First-principles data

Pt(001) in contact with HfO2(101) (tetragonal zirconia type) by r2SCAN+rVV10 with HSE06 band edges → electron barrier 3.14 eV; vs experiment: Pt on HfO2: Schottky barrier for electrons 3.3 eV (film, from band gap minus valence band offset, XPS)
Pd2Si/CdS(000-1) by r2SCAN with HSE06 band edges (remark: this method failed a lab check: a barrier's change between two contacts on one III–V crystal; this method failed a lab check: a barrier's change between two nitrides or other such compounds on Si or Ge) → electron barrier 0.888 eV, hole barrier 1.28 eV
PtCoO2(0001) contact to rhombohedral Al2O3(0001) by r2SCAN+rVV10 with HSE06 band edges (remark: this method failed a lab check: a barrier's change between two metals on one substrate) → electron barrier 3.27 eV, hole barrier 4.92 eV
Ta(100) contact to Lu2Si2O7(110) by r2SCAN+rVV10 with HSE06 band edges (remark: this method failed a lab check: a barrier's change between two metals on one substrate) → electron barrier 1.26 eV, hole barrier 5.46 eV
CuTe(001) contact to B(10-11) by r2SCAN+rVV10 with HSE06 band edges (remark: this method failed a lab check: a barrier's change between two metals on one substrate) → electron barrier 1.73 eV, hole barrier 0.320 eV
Ru7B3(0001) contact to CaF2(111) by r2SCAN+rVV10 with HSE06 band edges (remark: this method failed a lab check: a barrier's change between two metals on one substrate) → electron barrier 3.61 eV, hole barrier 5.88 eV
AlBO3/GaN heterojunction by r2SCAN with hybrid band edges (remark: a learned potential made the glass; this method failed a lab check: barrier for electrons) → electron barrier 3.59 eV
SrMg(110) contact to TiO2(101) [I4_1/amd] by r2SCAN+rVV10 with HSE06 band edges (remark: this method failed a lab check: a barrier's change between two metals on one substrate) → electron barrier 0.0240 eV, hole barrier 3.57 eV
ErMg(110) contact to MgSc2S4(110) by r2SCAN+rVV10 with HSE06 band edges (remark: this method failed a lab check: a barrier's change between two metals on one substrate; 4f levels left out) → electron barrier 0.183 eV, hole barrier 2.43 eV
LiPd(10-11) contact to MgAl2O4(111), lattice match 3 by r2SCAN+rVV10 with HSE06 band edges (remark: this method failed a lab check: a barrier's change between two metals on one substrate) → electron barrier 3.60 eV, hole barrier 3.67 eV
K/Ge(111) by r2SCAN with HSE06 band edges → electron barrier 0.791 eV, hole barrier -0.139 eV
fcc Co(100) contact to ZnAs2(100) by r2SCAN+rVV10 with HSE06 band edges (remark: this method failed a lab check: a barrier's change between two metals on one substrate) → electron barrier 0.874 eV, hole barrier 0.00612 eV
NbIr(100) contact to InSe(0001) [P-6m2] by r2SCAN+rVV10 with HSE06 band edges (remark: this method failed a lab check: a barrier's change between two metals on one substrate) → electron barrier 0.529 eV, hole barrier 0.572 eV
NiMnSb(110) contact to B2O3(10-11), lattice match 2 by r2SCAN+rVV10 with HSE06 band edges (remark: this method failed a lab check: a barrier's change between two metals on one substrate) → electron barrier 3.24 eV, hole barrier 5.27 eV
Ho/SiGe(100) by r2SCAN with HSE06 band edges (remark: 4f levels left out) → electron barrier 0.290 eV, hole barrier 0.745 eV
Cmcm ZrSi2(001) on I41/amd TiO2(112) by r2SCAN+rVV10 with HSE06 band edges (remark: this method failed a lab check: a barrier's change between two metals on one substrate) → electron barrier 0.141 eV, hole barrier 3.45 eV